DFT results

Compound, Symmetry, System, Functional, Remark, Result
Ga6NSbP2As2, Pm, -, DFT (r2SCAN), -, D_calc 5.120 g/cm^3; average distance from each atom to its closest neighbor 2.266 Å; lattice parameter a 6.766 Å; length of lattice vector b 3.874 Å; c-axis length 9.476 Å; angle between the a and c axes of the conventional cell 90.06 °
FeSr2BaO5, Immm, -, DFT (LDA), -, magnetic moment per atom 0.31 μB per atom
In6Pd, P4/mmm, "neutral indium vacancy defect (VIn) (site 2 of 3), supercell of 28 atoms", DFT (PBEsol), -, electronic density of states near the Fermi level (within about 0.4 eV) 0.468 states/eV per atom
BiIn3Au3Sb2 (11-20) surface, P3m1, 4.6 Å thin film, DFT (r2SCAN), -, work function φ 4.37 eV
Ir3Sc5, P-1, "neutral iridium vacancy defect (VIr) (9-fold site), supercell of 32 atoms", DFT (r2SCAN), -, electronic density of states near the Fermi level (within about 0.4 eV) 0.756 states/eV per atom
Al7Cu2Ni3PtCo, Amm2, -, PET-OMat-S (machine-learned potential), -, polycrystalline transverse sound velocity 2.908 km s⁻¹; Debye characteristic temperature from elastic data 415.6 K
Al3IrRu2Sc3, P-62m, "neutral scandium vacancy defect (VSc), 27-atom host supercell, chemical potentials taken from the elemental phases", DFT (PBEsol), -, defect formation energy 3.65 eV
NiPt4Co3 (100) surface, I4/mmm, 7.5 Å thin film, hybrid DFT (HSE06), doubtful: it includes the strain energy of another functional's geometry, surface energy σ 1.80 J/m²
Co2Fe3Mn6Ge, Cmmm, -, DFT (PBEsol), -, magnetic moment per atom 1.76 μB per atom
La3TlC, Pm-3m, "neutral La vacancy, 35-atom cell", DFT (PBEsol), -, electronic density of states near the Fermi level (within about 0.4 eV) 0.792 states/eV per atom
Ir6CrTi, P-6m2, "neutral antisite chromium on the iridium sublattice (CrIr) (site 2 of 2), supercell of 24 atoms", DFT (r2SCAN), -, spin polarization near EF 12.45 %; largest local magnetic moment (spin contribution) 2.564 μ_B
AgPd2La3, R-3c, "neutral antisite lanthanum on the silver sublattice (LaAg), supercell of 24 atoms", rev-vdW-DF2, -, electronic density of states near the Fermi level (within about 0.4 eV) 0.936 states/eV per atom
V2Sr3O8 (100) surface, C2, 4.4 Å thin film, DFT (r2SCAN), -, ionization potential (IP) 5.55 eV
PtTaTe5, P21/m, "neutral tantalum vacancy defect (VTa), supercell of 28 atoms", BEEF-vdW, -, electronic density of states near the Fermi level (within about 0.4 eV) 0.377 states/eV per atom
RhCa2N2, I4/mmm, -, SevenNet-0 (machine-learned potential), -, wavenumber of the lowest-lying optical phonon at the Brillouin zone centre (negative if imaginary) 113.5 cm⁻¹
In4TeSe2S, Pm, -, r2SCAN+D3(BJ), -, mean atomic volume 30.7 Å^3/atom
Pd3Pt3Ti2, P63/mmc, "neutral platinum vacancy defect (VPt), supercell of 48 atoms", DFT (PBEsol), -, electronic density of states near the Fermi level (within about 0.4 eV) 0.402 states/eV per atom
Ta2Nb2C3, -, "(11-20) film, about 8 Å thick (on the ordered crystal's own axes), with W for the outermost Ta", hybrid DFT (HSE06), -, electronic density of states near the Fermi level (within about 0.2 eV) 0.369 states/eV per atom
InI2, Pnna, -, AM05, doubtful: it includes the strain energy of another functional's geometry, formation enthalpy -0.66 eV per atom
Sn2PtFeNb2, I-42d, -, DFT (PBEsol), -, elastic stiffness constant C33 278.7 GPa; elastic stiffness constant C44 69.78 GPa; Poisson's ratio (Voigt–Reuss–Hill average) 0.321; isotropic aggregate VP 5.160 km s⁻¹; polycrystalline transverse sound velocity 2.647 km s⁻¹; Debye characteristic temperature from elastic data 333.3 K
Ga2In2P3As, Fmm2, "neutral interstitial oxygen (O_{i}), 32-atom host supercell, chemical potentials taken from the elemental phases", hybrid DFT (HSE06), doubtful: it includes the strain energy of another functional's geometry, defect formation energy -1.42 eV
NaHClBr (010) surface, Cm, 4.4 Å thin film, DFT (r2SCAN), -, theoretical lowest direct bandgap 5.671 eV
In3ZnBa6Ge4, C2, -, hybrid DFT (HSE06), doubtful: it includes the strain energy of another functional's geometry, formation enthalpy -0.56 eV per atom
In2ScN3 (010) surface, Immm, 9.3 Å thin film, DFT (PBEsol), -, ionization potential (IP) 4.23 eV